DFT results

Task: estimate the HSE06 result for the silicon–magnesium complex (SiC–MgC) in cubic carbon [Fd-3m] (charge +1, spin 1/2, about Cs symmetry, nucleus: C with 3 C at 1.52 to 1.54 Å and 1 Si at 1.82 Å, 3.0 Å from the atom with the most spin, mean of 2 alike) (remark: probably depends on the cell's size).
Answer: isotropic ¹³C hyperfine coupling constant 2.39 MHz, axial component b of the carbon-13 hyperfine tensor (A∥ = a + 2b) 2.77 MHz, local spin population from Voronoi analysis 0.020 electrons and local p-channel spin population (PAW-sphere projection) 0.014 electrons

Q: What does DD-PBE0 on HSE06 geometries give for Cd on Si's site in 4H-SiC [P63mc] (4H polytype, charge +1, spin 3/2, on the hexagonal site of Si, about C3v symmetry, nucleus: C with 4 Si at 1.88 to 1.89 Å, 2.88 Å from the atom with the most spin, mean of 3 alike, the lower in isotropic coupling's size of 2 such)?
A: The isotropic ¹³C hyperfine coupling constant is 3.01 MHz, the axial component b of the carbon-13 hyperfine tensor (A∥ = a + 2b) is 1.66 MHz and the local spin population from Voronoi analysis is 0.045 electrons.